We ran DD-PBE0 on HSE06 geometries on a selenium-for-oxygen substitution (SeO) in bixbyite diindium trioxide (charge +1, spin 1/2, about C1 symmetry, nucleus: In with 6 O at 2.11 to 2.27 Å, 4.48 Å from the atom with the most spin) (remark: this charge is never the stable one; rough, as it's sensitive to the k-mesh; the isotropic part lacks core polarization) and found that its A_iso(¹¹⁵In) is -45.2 MHz and its ¹¹⁵In dipolar hyperfine coupling T (A∥ = A_iso + 2T) is 7.00 MHz. We ran DD-PBE0 on HSE06 geometries on a tungsten-for-gallium substitution (WGa) in InGaZnO4 (indium gallium zinc oxide) (P2/m, monoclinic) (Ga and Zn ordered in rows, charge +2, spin 1/2, about Cs symmetry, nucleus: In with 6 O at 2.12 to 2.29 Å, 3.69 Å from the atom with the most spin, mean of 2 alike) (remark: sensitive to the k-mesh; the isotropic part lacks core polarization) and found that its A_iso(¹¹⁵In) is 36.6 MHz and its ¹¹⁵In dipolar hyperfine coupling T (A∥ = A_iso + 2T) is 1.53 MHz.